Formula  Space group  Case  Functional  Result
orthorhombic Nb8InO14  Pbam, orthorhombic  -  r2SCAN meta-GGA  calculated energy band gap 0.00 eV
cubic Sn2Ti6N  Fm-3m, cubic  face: (1 0 0)  r2SCAN meta-GGA  area-weighted mean surface energy from the Wulff construction 1.57 J/m²; largest {hkl} Wulff area fraction 63 %; equilibrium crystal shape (ECS) flatness 1; elongation ratio of the Wulff shape 1; Wulff shape sphericity Ψ 0.93; formation energy of a 5-nanometer particle -0.509 eV per atom
monoclinic SiS2O8  P21/c, monoclinic  carriers: electrons  HSE06 hybrid DFT  HSE06 minimum same-k energy spacing from the lowest conduction band to the next near the conduction band minimum (up to 5 eV) 1.45 eV
rhombohedral GaTaHf3C3  R3m, rhombohedral  -  r2SCAN meta-GGA  magnetization M 0.00 μ_B/atom
hexagonal GaHg2Ta4C2  P63/mmc, hexagonal  -  a learned potential, on a structure that the potential relaxed and DFT didn't  mean atomic volume of the structure optimised with a machine-learned potential and not with DFT 15.27 Å³ per atom; MLIP formation energy (MLIP-relaxed structure, no DFT relaxation) -0.482 eV per atom; ML-potential decomposition energy (negative if stable, structure relaxed by the potential and not by DFT) 35 meV atom⁻¹
(001) tetragonal Ti2LaRb2O6F surface  I4/mmm, tetragonal  -  r2SCAN meta-GGA  surface energy σ 0.14 J/m²
(010) monoclinic Ni15Mg8CuO24 surface  Cm, monoclinic  -  r2SCAN meta-GGA  surface energy σ 1.07 J/m²
(110) cubic Sn4CuS8 surface  F-43m, cubic  -  r2SCAN meta-GGA  electron work function 6.06 eV